Simulation summary

Si(100)-(2×1):Cl with one Cl per dimer atom, etch step Cl2(g) → Cl (on the site's neighbour Si) + Cl (on the site's own Si), with the surface's Si-Si parted (the first reaction of Cl2 near the Si-O back bond of (*O)(*Si)(*SiCl)SiCl; O inserted in one of its back bonds), simulation cell of 1.18 nm² / r2SCAN+rVV10 / ΔE_ZPE, adsorbed reactant to TS: -0.01 eV / zero-point correction to the barrier measured from the separated reactants: 0.00 eV / zero-point energy correction to the adsorption energy prior to reaction: 0.01 eV / ZPE correction to the reaction energy (separated reactants → product): 0.05 eV
a-SiO2 with 4.1 Si-CH3 groups/nm², etch step (*O)3Si(CH3) + H2O(g) → (*O)2Si(CH3)(OH) + *OH (H2O breaking the Si-O back bond), reacting Si initially has nearest neighbors O at 1.61, 1.64 and 1.66 Å and C at 1.84 Å and loses its bond to the one at 1.66 Å, 1.45 nm² cell / r2SCAN+rVV10 (remark: one patch of a glass that a learned potential made; one site of one small amorphous model) / ΔE_ZPE, adsorbed reactant to TS: -0.08 eV / zero-point correction to the barrier measured from the separated reactants: -0.02 eV / zero-point energy correction to the adsorption energy prior to reaction: 0.06 eV
otherwise clean Si0.5Ge0.5(001)(2×1) of an unrelaxed epilayer lattice-locked to silicon, −2.0% biaxial strain, reaction SiH2CH3* → SiH(CH3)* + H* (decomposition of an adsorbed fragment; the group's H moves to a surface Si atom that is three or more bonds from its site, and its Si atom bonds to a surface Ge atom that is two bonds from its site) at the two atoms of one dimer (Si-SiH2CH3 and Si-H), A = 2.36 nm² per surface cell / r2SCAN+rVV10 (remark: a structure isn't fully relaxed; one random arrangement of the alloy) / zero-point correction to the activation barrier, from the start of the path: -0.11 eV